Calculated properties

Within r²SCAN, rhombohedral AlGa₈Mg₆ (R3̄) is found to have a Bader partial charge averaged over Mg sites of 1.52 e, a Bader partial charge averaged over Ga sites of -1.05 e and a Bader partial charge averaged over Al sites of -0.71 e.
Within r²SCAN, monoclinic NiZrSi (P2₁/m) is found to have a Bader partial charge averaged over Zr sites of 1.55 e, a Bader partial charge averaged over Ni sites of -0.61 e and a Bader partial charge averaged over Si sites of -0.94 e.
tetragonal ScKSe₄ (P4/nbm) was studied in r2SCAN+rVV10, where its Bader partial charge averaged over K sites equals 0.81 e, its Bader partial charge averaged over Sc sites equals 1.77 e and its Bader partial charge averaged over Se sites equals -0.64 e.
cubic NpLiCs₂Cl₆ (Fm3̄m) was studied in r2SCAN+U, where its Bader partial charge averaged over Cs sites equals 0.88 e, its Bader partial charge averaged over Li sites equals 0.92 e, its Bader partial charge averaged over Np sites equals 2.08 e and its Bader partial charge averaged over Cl sites equals -0.80 e.
orthorhombic ZnGe₂P (Pmm2) was studied in r²SCAN, where its Bader partial charge averaged over Zn sites equals 0.47 e, its Bader partial charge averaged over Ge sites equals 0.12 e and its Bader partial charge averaged over P sites equals -0.72 e.
orthorhombic CoF₂ (Pnma) was studied in r2SCAN+U, where its Bader partial charge averaged over Co sites equals 1.55 e and its Bader partial charge averaged over F sites equals -0.78 e.
orthorhombic Hf (Fmm2) was studied in r²SCAN, where its Bader partial charge averaged over Hf sites equals 0.00 e.
trigonal Co₂AgK₃Cl₈ (P3̄m1) was studied in r2SCAN+U+rVV10, where its Bader partial charge averaged over K sites equals 0.89 e, its Bader partial charge averaged over Ag sites equals 0.65 e, its Bader partial charge averaged over Co sites equals 1.21 e and its Bader partial charge averaged over Cl sites equals -0.72 e.
Within r²SCAN, orthorhombic PtIrMoTa (Pmmm) is found to have a Bader partial charge averaged over Ta sites of 1.44 e, a Bader partial charge averaged over Mo sites of 0.64 e, a Bader partial charge averaged over Ir sites of -0.98 e and a Bader partial charge averaged over Pt sites of -1.10 e.
Within r²SCAN, tetragonal Ga₃InAu₄Ba₂ (P4̄m2) is found to have a Bader partial charge averaged over Ba sites of 1.32 e, a Bader partial charge averaged over Au sites of -1.00 e, a Bader partial charge averaged over In sites of 0.38 e and a Bader partial charge averaged over Ga sites of 0.32 e.
monoclinic UCa₂O₅ (P2₁/c) was studied in r²SCAN, where its Bader partial charge averaged over Ca sites equals 1.61 e, its Bader partial charge averaged over U sites equals 2.96 e and its Bader partial charge averaged over O sites equals -1.24 e.
rhombohedral GaPd₆Mg₁₂ (R3̄) was studied in r²SCAN, where its Bader partial charge averaged over Mg sites equals 1.44 e, its Bader partial charge averaged over Pd sites equals -2.65 e and its Bader partial charge averaged over Ga sites equals -1.34 e.
Within r²SCAN, monoclinic Cu₂F₅ (C2/c) is found to have a Bader partial charge averaged over Cu sites of 1.63 e and a Bader partial charge averaged over F sites of -0.65 e.
Within r²SCAN, hexagonal Re₃N (P6̄m2) is found to have a Bader partial charge averaged over Re sites of 0.44 e and a Bader partial charge averaged over N sites of -1.33 e.
orthorhombic MnCuLa₂Se₅ (Cmc2₁) was studied in r²SCAN, where its Bader partial charge averaged over La sites equals 1.84 e, its Bader partial charge averaged over Cu sites equals 0.44 e, its Bader partial charge averaged over Mn sites equals 1.18 e and its Bader partial charge averaged over Se sites equals -1.06 e.
Within r²SCAN, rhombohedral Al₂Pt₃Mg₂ (R3̄m) is found to have a Bader partial charge averaged over Mg sites of 1.59 e, a Bader partial charge averaged over Pt sites of -2.43 e and a Bader partial charge averaged over Al sites of 2.06 e.
monoclinic PuCe₂Rb₃Te₆ (C2/m) was studied in r2SCAN+rVV10, where its Bader partial charge averaged over Rb sites equals 0.78 e, its Bader partial charge averaged over Ce sites equals 1.72 e, its Bader partial charge averaged over Pu sites equals 1.64 e and its Bader partial charge averaged over Te sites equals -1.24 e.
Within r²SCAN, LaPd3Ga2 (P6/mmm) is found to have a Bader partial charge averaged over La sites of 1.59 e, a Bader partial charge averaged over Pd sites of -0.71 e and a Bader partial charge averaged over Ga sites of 0.27 e.
orthorhombic AuNa₂RbO₂ (Pnnm) was studied in r²SCAN, where its Bader partial charge averaged over Rb sites equals 0.79 e, its Bader partial charge averaged over Na sites equals 0.86 e, its Bader partial charge averaged over Au sites equals 0.06 e and its Bader partial charge averaged over O sites equals -1.28 e.
Cr2Pd9Te (P4/mmm) was studied in r²SCAN, where its Bader partial charge averaged over Cr sites equals 1.02 e, its Bader partial charge averaged over Pd sites equals -0.26 e and its Bader partial charge averaged over Te sites equals 0.34 e.
monoclinic UCs₂B₂O₇ (C2/c) was studied in r²SCAN, where its Bader partial charge averaged over Cs sites equals 0.90 e, its Bader partial charge averaged over U sites equals 3.07 e, its Bader partial charge averaged over B sites equals 2.41 e and its Bader partial charge averaged over O sites equals -1.38 e.
triclinic SbKr₃F₁₁ (P1̄) was studied in r2SCAN+rVV10, where its Bader partial charge averaged over Sb sites equals 3.39 e, its Bader partial charge averaged over Kr sites equals 1.03 e and its Bader partial charge averaged over F sites equals -0.59 e.
monoclinic LaBaBr₅ (C2/c) was studied in r2SCAN+rVV10, where its Bader partial charge averaged over Ba sites equals 1.60 e, its Bader partial charge averaged over La sites equals 2.02 e and its Bader partial charge averaged over Br sites equals -0.73 e.
Within r2SCAN+rVV10, triclinic NaSeBr₄ (P1̄) is found to have a Bader partial charge averaged over Na sites of 0.87 e, a Bader partial charge averaged over Se sites of 0.67 e and a Bader partial charge averaged over Br sites of -0.39 e.